DFT results

SnGeTe3 (P-31m)
functional: HSE
remark: doubtful: it includes the strain energy of another functional's geometry
formation energy: -0.15 eV/atom

Ga2Li2MgSr (P-3m1)
functional: r²SCAN
formation energy: -0.30 eV/atom

TaTi5 (Amm2)
functional: vdW-DF-C09
remark: doubtful: it includes the strain energy of another functional's geometry
formation energy: 0.06 eV/atom

Hf3TiBi2As2 (P-6m2)
functional: vdW-DF-cx
remark: doubtful: it includes the strain energy of another functional's geometry
formation energy: -0.64 eV/atom

ZrWTa2Se8 (P-6m2)
functional: DFT-LDA
remark: doubtful: it includes the strain energy of another functional's geometry
formation energy: -0.80 eV/atom

SnPb3S4 (Pmn21)
functional: r²SCAN
formation energy: -0.61 eV/atom

Cu4W (I4/m)
functional: r²SCAN+rVV10
formation energy: 0.40 eV/atom

TiW2Te6 (P-6m2)
functional: HSE
remark: doubtful: it includes the strain energy of another functional's geometry
formation energy: -0.31 eV/atom

Al3Sc2SiGe (P-1), P-1 order with 0% unlike pairs
functional: HSE
remark: doubtful: it includes the strain energy of another functional's geometry
formation energy: -0.54 eV/atom

CdIn2CaCl6 (R3)
functional: HSE
formation energy: -1.45 eV/atom

AlNi2Nb (P4/mmm)
functional: GGA-PBEsol
formation energy: -0.45 eV/atom

Pb3RuY3Ge2 (P-62m)
functional: r²SCAN+SOC
formation energy: -0.51 eV/atom

Hf4Si2CN (P-3m1)
functional: HSE
formation energy: -0.99 eV/atom

SnRh2Cr (Fm-3m)
functional: r²SCAN
formation energy: -0.38 eV/atom

Mg2BeSSe2 (Imm2)
functional: GGA-PBEsol
formation energy: -1.08 eV/atom

AuRbTeSe2 (C2/c)
functional: PBEsol+D3(BJ)
remark: doubtful: it includes the strain energy of another functional's geometry
formation energy: -0.37 eV/atom

ScYCTe (P63mc)
functional: GGA-PBEsol
formation energy: -0.91 eV/atom

L21 AlNi2V
functional: HSE
remark: doubtful: it includes the strain energy of another functional's geometry
formation energy: -0.41 eV/atom

YBi2S4I (C2/m)
functional: DFT-LDA
remark: doubtful: it includes the strain energy of another functional's geometry
formation energy: -1.07 eV/atom

Ti3Ru4Pt2Al3 (P-3m1)
functional: r²SCAN
remark: doubtful: it includes the strain energy of another functional's geometry
formation energy: -0.99 eV/atom

InAlMgGeO6 (R3)
functional: r²SCAN
formation energy: -2.48 eV/atom

Co2NiTa (P4/mmm)
functional: r²SCAN
formation energy: -0.19 eV/atom

La2BaO4 (Cmcm)
functional: HSE
formation energy: -3.28 eV/atom

Sr2PtH4 (I4/mmm)
functional: RPA@r²SCAN
formation energy: -0.65 eV/atom